First-principles data

Calculations on interstitial hydrogen in amorphous gallium zinc oxide (Ga:Zn = 1:5) (model 4 (150 atoms/cell)) with r2SCAN (remark: a learned potential made the glass; not checked against measurements) yield a mean energy over all O sites relative to the most stable form found, charge +1 of 0.72 eV and a standard deviation of the energy over all O sites, charge +1 of 0.32 eV.

Calculations on bis(ethylcyclopentadienyl)ruthenium adsorbed on bare copper(111) (0.88 nm² periodic slab model) with transition-state theory on rev-vdW-DF2//r2SCAN+rVV10 (remark: this method missed its lab check on desorption) yield an activation energy of non-dissociative desorption at 250 °C (Arrhenius) of 0.83 eV, a log10 of the molecular desorption rate constant in s⁻¹ at 150 °C of 6.8, a log10 of the molecular desorption rate constant in s⁻¹ at 250 °C of 8.8, a log10 of the molecular desorption rate constant in s⁻¹ at 350 °C of 10.0 and a log10 of the molecular desorption rate constant in s⁻¹ at 450 °C of 10.9.